Computed values

Ga-doped antipolar orthorhombic Pbca Hf<sub>0.5</sub>Zr<sub>0.5</sub>O<sub>2</sub> with 6.25% Ga on the cation sites and 1.56% charge-compensating O vacancies on the O sites, clamped to the polar phase's (001) plane at +2% biaxial strain, in its own lowest orientation, one quasi-random Hf15Zr15Ga2O63 cell; HSE06 on r2SCAN+rVV10 geometries (remark: not checked against measurements); HOMO offset relative to the polar Pca2_1 film, with levels aligned at the anions: 0.01 eV; conduction band minimum relative to that of the polar Pca21 film (aligned at the anions): 0.23 eV
H interstitial in amorphous InGaZnO<sub>4</sub> (cooling rate 3 K/ps), 168-atom sample no. 1; r2SCAN + transition-state theory (remark: a learned potential made the glass; not checked against measurements); proton diffusivity relative to that of the deuteron at 100 °C: 2.2; proton diffusivity relative to that of the deuteron at 200 °C: 1.9; proton diffusivity relative to that of the deuteron at 300 °C: 1.7; proton diffusivity relative to that of the deuteron at 400 °C: 1.6
bare Mo(110) surface, tricarbonyl(cycloheptatriene)molybdenum adsorbed on a full inhibitor layer of (dimethylamino)trimethylsilane (bound by SiMe3(NMe2) → SiC5H14N* + ½ H2; 2.0 per nm²), 1.54 nm² cell; transition-state theory on r2SCAN+rVV10 (remark: not checked against measurements; it binds more strongly between the inhibitors; with estimated vibrations); log10 of the first-order rate constant for molecular desorption in s⁻¹ at 150 °C: 12.2
Sc at the Σ5 [001] symmetric tilt grain boundary with (210) boundary plane in fcc Cu, substituting for Cu, 1.17 solute atoms per nm²; r2SCAN (remark: the solute changed the boundary's structure); shortest Sc–Cu interatomic distance: 2.59 Å; Bader partial charge on the Sc solute: 1.61 e; grain boundary expansion relative to the clean boundary, measured along the boundary normal: 0.03 Å
SiH4 adsorbed on fluorinated monoclinic ZrO2(001), with 7.5 bridging F per nm², coverage 0.93 per nm², intact; r2SCAN+rVV10; E<sub>def</sub>,surf: 0.04 eV; E(adsorbate in adsorbed geometry) − E(relaxed free adsorbate): 0.01 eV; interaction energy of the deformed adsorbate and surface: -0.47 eV; change in nonlocal dispersion energy on adsorption: -0.18 eV; change in vibrational zero-point energy (ZPE) due to adsorption: 0.05 eV; largest harmonic wavenumber of the adsorbed species: 2280 cm^-1
InP, As<sub>In</sub>, charge +2, atom: As with 4 P at 2.37 Å, part of the defect; r2SCAN; As Bader charge q (ground state): 0.28 e
interstitial O<sub>2</sub> molecule in 2:1:2 amorphous In-Ga-Zn oxide (ratio In:Ga:Zn); HSE06 (remark: a learned potential made the glass; not checked against measurements, and a related check on crystals missed); standard deviation among sites neighboring voids of the 0/-2 charge-state transition level: 0.22 eV; standard deviation among sites neighboring voids of the 0/-1 charge-state transition level: 0.21 eV; standard deviation among sites neighboring voids of the -1/-2 charge-state transition level: 0.24 eV
a-Ga-Zn-O (cation ratio Ga:Zn = 1:2), Zn atom (bonded to 4 O at 1.95 to 2.15 Å), defect-free, quenched sample 1; LAK on r2SCAN geometries (remark: such values missed their lab check; a learned potential made the glass); ⁶⁷Zn NMR quadrupolar coupling parameter C_Q: 23.9 MHz
wurtzite-type Ga<sub>0.75</sub>Sc<sub>0.25</sub>N with lanthanum substituted on 16.7% of the cation sites, stress-free, one quasi-random Ga28Sc12La8N48 cell; r2SCAN (remark: not checked against measurements); longitudinal bulk acoustic wave velocity along the c axis, open circuit: 6.40 km/s
H2O adsorbed on bare Al(111), coverage 0.91 per nm², intact; r2SCAN+rVV10; E<sub>def</sub>,surf: 0.05 eV; E(adsorbate in adsorbed geometry) − E(relaxed free adsorbate): 0.01 eV; interaction energy of the deformed adsorbate and surface: -0.48 eV; change in nonlocal dispersion energy on adsorption: -0.10 eV; change in vibrational zero-point energy (ZPE) due to adsorption: 0.07 eV; largest harmonic wavenumber of the adsorbed species: 3714 cm^-1
beta-Si<sub>3</sub>N<sub>4</sub>, As<sub>Si</sub>, net spin 0 μB at charge -1 and 1 μB at charge -2; HSE06 (remark: it has rearranged away from the named sites; one charge is never the lowest (negative U); the carrier changes its orbital on the way; from an extrapolated curve; such barriers missed their lab check, and real ones can be far lower); height of the crossing point above the initial-state minimum in the configuration coordinate diagram, electron capture at q = -1: 0.11 eV
methylated amorphous SiO2 (a model of SiOCH), with 2.8 Si-CH3 and 1.4 OH per nm², reaction CHO2* + H2 → HCOOH + H* at a full inhibitor layer of HCOOH (bound by HCOOH + OH* → CHO2* + H2O; 1.4 per nm²), 1.45 nm² cell, gas at 10 Pa; transition-state theory on r2SCAN+rVV10 (remark: this method missed its lab check on layers' densities and losses; one patch of a glass that a learned potential made; the slab may have a lower form); Arrhenius activation energy for reaction from the adsorbed state (250 °C): 1.81 eV; log10(A / s⁻¹) for the reaction from the adsorbed state at 250 °C: 9.1; log10 of the first-order rate constant for reaction of the adsorbed species, in s⁻¹, at 250 °C: -8.4; log10(k_−1/s⁻¹) for the reverse step at 250 °C: 2.4; base-10 logarithm of the reactive sticking coefficient, 250 °C: -20.6
substitutional Si on the C site near the SiO<sub>2</sub>/4H-SiC(11-20) interface, 6.8 Å into the 4H-SiC from interface 2, at a site bonded to 4 Si; r2SCAN (remark: one site in one model; the same calculation in HSE06 missed its lab check); defect level (+1/0) above E<sub>V</sub> of 4H-SiC: 0.03 eV
half-Heusler SnAuMg in F-43m, averaged over orientations, single crystal with fully diffuse surfaces; r2SCAN + SOC + a Boltzmann size-effect model (remark: not checked against measurements; its bulk resistivity comes from a calculation that missed its lab check); ρ<sub>film</sub> (5 nm, 295 K): 20.2 μΩ-cm; ρ<sub>film</sub> (10 nm, 295 K): 14.6 μΩ-cm; ρ<sub>film</sub> (20 nm, 295 K): 11.5 μΩ-cm; ρ<sub>film</sub> (50 nm, 295 K): 9.60 μΩ-cm
CHCO* → CHC* + O* on Ru(10-15); optB88-vdW//rev-vdW-DF2 (remark: the same calculation in rev-vdW-DF2 missed its lab check); activation barrier relative to the adsorbed reactant: 0.69 eV
gas-phase reaction Co(acac)3 → Co(acac)2 + acac, acac: acetylacetonate; a collision-limit estimate on ωB97M-V//PBE0-D3(BJ) with Lindemann falloff (remark: not checked against measurements; the products need a change of spin); decadic logarithm of the maximum rate coefficient in s⁻¹ at 300 °C in 100 Pa of N<sub>2</sub>: 6.5
gas-phase protolytic ligand exchange between MoCl<sub>4</sub> and (CH<sub>3</sub>)<sub>3</sub>CNH<sub>2</sub> forming Mo((CH<sub>3</sub>)<sub>3</sub>CNH)Cl<sub>3</sub> and HCl; r2SCAN-D4//ωB97X-D3(BJ) (remark: the same calculation in ωB97M-V missed its lab check on transition metals' reaction enthalpies); ΔH of reaction at 298 K: 13.2 kJ/mol
clean m-HfO<sub>2</sub>(-111), surface Hf atom (bonded to 7 O, and to F of the adsorbate; 1.5 Å below the adsorbate-free surface's top heavy atom) beside reacted F2 (split into 2 × F (on Hf)), coverage 0.76 per nm²; PBEsol ΔSCF on r2SCAN+rVV10 geometries (remark: its lab check passed, but had no case like this; its calibration, in a metal, may not carry over; other products may be lower; less sure for a transition metal in a compound); Hf 4f7/2 BE (vs. E<sub>vac</sub> of the adsorbate-free surface, one-point calibration to experiment): 20.89 eV
dissociation of adsorbed Si<sub>2</sub>H<sub>6</sub> into 2 adsorbed SiH<sub>3</sub> on Rh(111) at a Si precoverage of 9.9 nm⁻², 1.01 nm² cell; RPBE//rev-vdW-DF2 (remark: not checked against measurements); reaction energy with each species adsorbed separately: -1.18 eV
C<sub>6</sub>H<sub>4</sub>N<sub>3</sub>⁻(aq), singlet; ligand, in any protonation state: benzotriazole; ωB97M-V/SMD//B3LYP-D4 with 12 explicit outer waters; mean sum of IAO partial charges on the outer water molecules: -0.36 e
OH/H-terminated Si(100)-(2×1) (one of each per dimer, all OH on the same side of the dimer row), band of the symmetric C-H stretch of CH3 bonded to Si (3 modes per cell) at the reacting site after the step O-H* + SiMe3(NMe2) → O-SiMe3* + HNMe2, 1.2 nm² cell; PBEsol (remark: the product may have lower forms); intensity-weighted mean harmonic frequency: 2945 cm^-1
the reaction SiF(CH3)2* → SiFCH3* + CH3* on Ir(111); harmonic transition-state theory on r2SCAN+rVV10//rev-vdW-DF2 (remark: the same calculation in rev-vdW-DF2 missed its lab check on barriers); log10 of the rate constant of the forward reaction in s⁻¹ at 200 °C: 10.0; log10 of the rate constant of the forward reaction in s⁻¹ at 300 °C: 10.4; log10 of the rate constant of the forward reaction in s⁻¹ at 400 °C: 10.6; log10 k<sub>b</sub> (s⁻¹ per site, unit coverages) at 300 °C: 5.0
Si<sub>2</sub>N<sub>2</sub>O in the amorphous state, reaction Si-N + H2O → Si-OH + H-N of one molecule with one Si-N bond, at one 1.75 Å bond picked as typical, with the attacked Si bonded to 4 N, and the leaving N to 3 Si at angles of 90° and 151° to the bond; r2SCAN+rVV10 (remark: not checked against measurements; a learned potential made the glass; other bonds change too); pre-reaction complex (PRC) formation energy from the free gas molecule and the empty glass host: 0.02 eV
GeO<sub>2</sub> in the amorphous state, reaction Ge-O + H2O → Ge-OH + H-O of one molecule with one Ge-O bond, mean over 3 typical bonds; PBE0-D3(BJ) on r2SCAN+rVV10 geometries (remark: the same calculation in r2SCAN+rVV10 missed its lab check on reaction energies; a learned potential made the glass; at some sites the attacked bond doesn't fully break); energy of the product minus that of the free molecule plus the empty glass: 0.26 eV